{"compound": "(10-10)-oriented CuPd6AuSn4 surface", "space_group": "P-3m1", "system": "11.7 Å film", "method": "DFT-r2SCAN", "work function [eV]": 4.6}
{"compound": "(110)-oriented Al2PAs surface", "space_group": "I-42d", "system": "9.8 Å film", "method": "WC", "remark": "doubtful: it includes the strain energy of another functional's geometry", "surface energy [J/m2]": 0.9}
{"compound": "CaSc2MoO6", "space_group": "R3", "method": "DFT-r2SCAN", "remark": "doubtful: the cell's symmetry or starting geometry may have kept it from a lower structure", "lattice constant a [Å]": 5.414, "lattice constant c [Å]": 14.42}
{"compound": "CdZn7S6Te2", "space_group": "Cm", "system": "selenium substituting for tellurium (SeTe) (next to 1 Cd and 3 Zn), 1 in 4", "method": "DFT-r2SCAN", "lattice constant a [Å]": 13.67, "lattice constant b [Å]": 7.936, "lattice constant c [Å]": 6.498, "mean distance from the doped site to its 4 nearest neighbours [Å]": 2.469, "change in volume per atom [%]": -1.512}
{"compound": "NbVIr2", "space_group": "P4/mmm", "method": "DFT (LDA)", "remark": "doubtful: it includes the strain energy of another functional's geometry", "energy of mixing from NbIr and VIr in the P4/mmm structure [meV/atom]": 17.83}
{"compound": "SiC2N4", "space_group": "Pn-3m", "system": "copper substituting for silicon (CuSi), 1 in 4", "method": "DFT-PBEsol", "substitution energy [eV]": 7.4}
{"compound": "NiSbAs", "space_group": "Pmn21", "system": "(010) surface, 9.8 Å film", "method": "PBEsol+DMFT", "computed band gap [eV]": 0.0}
{"compound": "MoCu", "space_group": "P4/mmm", "method": "DFT (LDA)", "density of states within about 0.4 eV of the Fermi level [states/eV per atom]": 0.657}
{"compound": "Cu2Si", "space_group": "P-62m", "system": "(10-10) surface, 4.0 Å film", "method": "DFT-r2SCAN", "work function [eV]": 4.7}
{"compound": "(010)-oriented monoclinic nickel(II) tungstate surface", "system": "11.2 Å film", "method": "DFT-HSE06", "remark": "not the ground state", "largest spin moment on one atom [μB]": 1.752}
{"compound": "gamma-molybdenum monocarbide", "space_group": "P-6m2", "system": "magnesium substituting for molybdenum (MgMo), 1 in 18", "method": "PET-OMat-S (machine-learned potential)", "substitution energy [eV]": 2.7}
{"compound": "(101)-oriented Ta4VMn5 surface", "space_group": "P4/mmm", "system": "11.7 Å film", "method": "r2SCAN+rVV10", "surface energy [J/m2]": 4.1}
{"compound": "ilmenite CdSnO3", "space_group": "R-3", "system": "Ca substituting for Sn, 1 in 8", "method": "DFT-PBEsol", "substitution energy [eV]": 1.5}
{"compound": "(110)-oriented Rh3Ni surface", "space_group": "Pmmm", "system": "6.5 Å film", "method": "v2-sregTM", "remark": "doubtful", "work function [eV]": 5.1}
{"compound": "Mg2CdO3", "space_group": "Cc", "system": "neutral hydrogen interstitial defect (H_i), 36-atom cell", "method": "DFT-HSE06", "computed widest gap near the Fermi level [eV]": 2.891, "computed gap between filled and empty levels [eV]": 0.000}
{"compound": "Cd3Hg2ZnSbSe5", "space_group": "P1", "system": "middle pair", "method": "DFT-r2SCAN", "remark": "doubtful", "interaction energy of the pair (negative for attraction) [eV]": -0.391}